Simulation summary

outward O diffusion at the mixed Mo/Si-terminated (110) surface of tetragonal MoSi2, least strongly bound atom of the O adlayer (9.3 nm⁻², 5 per cell), from its lowest-energy site within 2.15 Å below the surface to its lowest-energy adsorption site, other adatoms remaining on the surface by rev-vdW-DF2 (remark: not checked against measurements; metastable, as a structure with a displaced host atom lies lower; a whole plane shifted sideways, so it may depend on the slab's size; the highest saddle may be that of a move along the surface; the saddle leads to a state with a displaced host atom; the saddle leads to a state with another adatom moved; not the effective barrier, as the route passes a lower minimum that would trap the atom) => saddle-point energy relative to the initial site, ZPE not included 0.42 eV